With r2SCAN+rVV10, we obtain for Ti3Se2S4 [P3m1] a crystal density of 3.92 g/cc, a formation energy with respect to competing phases of 2 meV atom⁻¹, a cohesive energy per atom of 5.05 eV atom⁻¹ and a DOS at E$_{F}$ of 0.12 per eV per atom.
With r2SCAN, we obtain for orthorhombic Zr$_{2}$B [No. 63] a crystal density of 6.34 g/cc, a formation energy with respect to competing phases of 77 meV atom⁻¹, a cohesive energy per atom of 6.30 eV atom⁻¹ and a DOS at E$_{F}$ of 0.69 per eV per atom.
Calculations on monoclinic HfO2 [P21/c] with r2SCAN yield a crystal density of 10.14 g/cc, a formation energy with respect to competing phases of -394 meV atom⁻¹ and a cohesive energy per atom of 7.85 eV atom⁻¹. In experiments on HfO2 (P21/c), the density is 10.108 g/cm³ (monoclinic, baddeleyite type, 298 K, X-ray density) and the cohesive energy is 7.6959 eV per atom (monoclinic, 0 K).
Calculations on hexagonal CrTiC$_{2}$ [No. 194] with r2SCAN yield a crystal density of 5.65 g/cc, a formation energy with respect to competing phases of 60 meV atom⁻¹, a cohesive energy per atom of 6.28 eV atom⁻¹ and a DOS at E$_{F}$ of 0.08 per eV per atom.
Calculations on rhombohedral Bi$_{2}$GeTe$_{4}$ [No. 166] with vdW-DF3-opt2 yield a crystal density of 7.35 g/cc and a formation energy with respect to competing phases of 4 meV atom⁻¹. Experiment gives it a density of 7.512 g/cm³ (trigonal, X-ray density).
Calculations on tetragonal PtTeO$_{4}$ [No. 84] with r2SCAN yield a crystal density of 6.69 g/cc, a formation energy with respect to competing phases of 288 meV atom⁻¹ and a cohesive energy per atom of 3.77 eV atom⁻¹.
With r2SCAN, we obtain for Th6Cd23 [Fm-3m] a crystal density of 9.59 g/cc, a formation energy with respect to competing phases of 18 meV atom⁻¹, a cohesive energy per atom of 2.24 eV atom⁻¹ and a DOS at E$_{F}$ of 0.41 per eV per atom.
Calculations on ZnSb2F8 [C2/m] with optB86b-vdW yield a crystal density of 4.78 g/cc and a formation energy with respect to competing phases of 19 meV atom⁻¹.
With r2SCAN, we obtain for Ti2TaGe2 [P4/mbm] a crystal density of 8.75 g/cc, a formation energy with respect to competing phases of -1 meV atom⁻¹, a cohesive energy per atom of 5.66 eV atom⁻¹ and a DOS at E$_{F}$ of 0.43 per eV per atom.
With r2SCAN, we obtain for monoclinic CrGaO$_{3}$ [No. 15] a crystal density of 5.36 g/cc, a formation energy with respect to competing phases of 9 meV atom⁻¹ and a cohesive energy per atom of 5.22 eV atom⁻¹.
Calculations on LiBa2In7 [P-4m2] with r2SCAN+rVV10 yield a crystal density of 6.22 g/cc, a formation energy with respect to competing phases of 14 meV atom⁻¹, a cohesive energy per atom of 2.97 eV atom⁻¹ and a DOS at E$_{F}$ of 0.31 per eV per atom.
Calculations on ScIn3S6 [R3] with r2SCAN+rVV10 yield a crystal density of 4.43 g/cc, a formation energy with respect to competing phases of 29 meV atom⁻¹ and a cohesive energy per atom of 4.17 eV atom⁻¹.
With r2SCAN, we obtain for rhombohedral ZnMgTeSe [No. 160] a crystal density of 4.45 g/cc, a formation energy with respect to competing phases of 27 meV atom⁻¹ and a cohesive energy per atom of 2.99 eV atom⁻¹.
With r2SCAN, we obtain for CuAu-ordered CuInS2 [P-4m2] a crystal density of 4.74 g/cc, a formation energy with respect to competing phases of -42 meV atom⁻¹ and a cohesive energy per atom of 3.69 eV atom⁻¹. In experiments on CuInS2 (roquesite, I-42d), the density is 4.78 g/cm³ (calculated from cell, X-ray cell).
With r2SCAN+U, we obtain for CuNbO3F [P-1] a crystal density of 4.95 g/cc and a formation energy with respect to competing phases of 13 meV atom⁻¹.
With r2SCAN, we obtain for cubic V$_{4}$Mn$_{3}$GdO$_{12}$ [No. 204] a crystal density of 5.84 g/cc, a formation energy with respect to competing phases of 23 meV atom⁻¹, a cohesive energy per atom of 5.94 eV atom⁻¹ and a DOS at E$_{F}$ of 0.41 per eV per atom.
With r2SCAN+rVV10, we obtain for orthorhombic BiBa$_{2}$Sb$_{2}$ [No. 71] a crystal density of 6.60 g/cc, a formation energy with respect to competing phases of -4 meV atom⁻¹, a cohesive energy per atom of 3.54 eV atom⁻¹ and a DOS at E$_{F}$ of 0.43 per eV per atom.
With r2SCAN, we obtain for X2-Sc2SiO5 [C2/c] a crystal density of 3.51 g/cc, a formation energy with respect to competing phases of 15 meV atom⁻¹ and a cohesive energy per atom of 6.92 eV atom⁻¹. As measured, it has a density of 3.49 g/cm³.
With r2SCAN, we obtain for orthorhombic ZnCd$_{2}$Se$_{2}$S [No. 44] a crystal density of 5.23 g/cc, a formation energy with respect to competing phases of 38 meV atom⁻¹ and a cohesive energy per atom of 2.74 eV atom⁻¹.
Calculations on LiYPdGe2 [I-4m2] with r2SCAN yield a crystal density of 6.49 g/cc, a formation energy with respect to competing phases of -34 meV atom⁻¹, a cohesive energy per atom of 4.31 eV atom⁻¹ and a DOS at E$_{F}$ of 0.30 per eV per atom.
With r2SCAN, we obtain for tetragonal Ni$_{2}$Sc$_{5}$Sb [No. 140] a crystal density of 4.86 g/cc, a formation energy with respect to competing phases of 15 meV atom⁻¹, a cohesive energy per atom of 4.57 eV atom⁻¹ and a DOS at E$_{F}$ of 0.82 per eV per atom.
With r2SCAN, we obtain for ScInO3 [R-3] a crystal density of 5.65 g/cc, a formation energy with respect to competing phases of 37 meV atom⁻¹ and a cohesive energy per atom of 5.81 eV atom⁻¹.
With r2SCAN, we obtain for orthorhombic SnCoDy [No. 62] a crystal density of 9.03 g/cc, a formation energy with respect to competing phases of 51 meV atom⁻¹ and a DOS at E$_{F}$ of 0.51 per eV per atom.
Calculations on trigonal AlInTi$_{4}$N$_{2}$ [No. 164] with r2SCAN yield a crystal density of 5.48 g/cc, a formation energy with respect to competing phases of 6 meV atom⁻¹, a cohesive energy per atom of 5.53 eV atom⁻¹ and a DOS at E$_{F}$ of 0.45 per eV per atom.